First-principles data

We ran SevenNet-l3i5 (machine-learned potential) on Mo$_{5}$Al$_{2}$C$_{3}$ (R$\bar{3}$m, #166) and found that its Voigt–Reuss–Hill shear modulus is 57.79 GPa, its Hill-averaged Young's modulus is 157.8 GPa, its elastic constant C$_{11}$ is 247.7 GPa, its elastic constant C$_{12}$ is 144.2 GPa, its elastic constant C$_{13}$ is 175.7 GPa and its elastic constant C$_{33}$ is 285.8 GPa.
When CdZr$_{3}$Se (Cmcm, #63) is calculated with DFT (PBEsol), the atomic volume is 22 Å³ per atom.
When Cd$_{3}$HgZn$_{4}$Se$_{8}$ (R3m, #160) is calculated with DFT (r2SCAN), the E$_{f}$ is -0.7 eV per atom.
When Y4AlAs5 (I4/m) is calculated with PET-OMAD-S (machine-learned potential), the compression modulus is 77 GPa.
When rhenium hexafluoride (ReF$_{6}$) (P$\bar{3}$1m, #162) is calculated with DFT-LDA, the magnetization M is 0.1 μ_B/atom.
When ZnS2C2Se6F6 (R-3) (at 8 GPa) is calculated with r²SCAN+D3(BJ), the cell parameter a is 5.879 angstrom, the c-axis length is 26.37 angstrom, the mass per unit volume is 4.678 g cm⁻³, the ⟨d$_{NN}$⟩ is 1.872 angstrom, the shortest S–neighbor distance in the first coordination shell is 1.810 angstrom and the distance from S to its farthest first-shell neighbor is 1.810 angstrom.
When KNaPH (P3m1, #156) is calculated with DFT (PBEsol), the compression modulus is 19 GPa.
When Mn$_{2}$Fe$_{3}$Co$_{2}$ (I4mm, #107) is calculated with PBEsol+DMFT, the maximum long-time d-shell magnetic moment in the paramagnetic phase is 1.278 μB, the largest instantaneous d-shell magnetic moment is 2.192 μB and the ratio of the quasiparticle effective mass to the band mass is 2.104.